When trigonal magnesium arsenide is calculated with r2SCAN, the density ρ is 3.49 g/cm3, the energy above the lowest-energy combination of other phases is 31 meV/atom and the cohesive energy per atom is 2.94 eV/atom. In the lab, Mg3As2 (phase not stated) shows a density of 3.148 g/cm³ (298 K).
When Rh7CuGe8 in #8 is calculated with r2SCAN, the density ρ is 9.37 g/cm3, the energy above the lowest-energy combination of other phases is -10 meV/atom, the cohesive energy per atom is 5.06 eV/atom and the density of states at the Fermi level is 0.26 per eV per atom.
When ordered Mg0.2Cd0.8Te in #119 is calculated with r2SCAN+rVV10, the density ρ is 5.37 g/cm3, the energy above the lowest-energy combination of other phases is 1 meV/atom and the cohesive energy per atom is 2.58 eV/atom.
When Fe6Sn2N in I4/mmm is calculated with r2SCAN, the density ρ is 8.43 g/cm3, the energy above the lowest-energy combination of other phases is 139 meV/atom, the cohesive energy per atom is 4.27 eV/atom and the density of states at the Fermi level is 0.50 per eV per atom.
When Ca2FeNbO6 in #14 is calculated with r2SCAN+U, the density ρ is 4.61 g/cm3 and the energy above the lowest-energy combination of other phases is -20 meV/atom.
We ran r2SCAN+rVV10 on In2TiTe4 in I-4 and found that its density ρ is 5.31 g/cm3, its energy above the lowest-energy combination of other phases is 164 meV/atom and its cohesive energy per atom is 3.33 eV/atom.
When Ti6Sn2C5 in #164 is calculated with r2SCAN, the density ρ is 5.86 g/cm3, the cohesive energy per atom is 6.42 eV/atom and the density of states at the Fermi level is 0.175 per eV per atom.
When K2NaLa2V3O12 in C2/c is calculated with r2SCAN, the density ρ is 3.81 g/cm3, the energy above the lowest-energy combination of other phases is 25 meV/atom and the cohesive energy per atom is 5.85 eV/atom.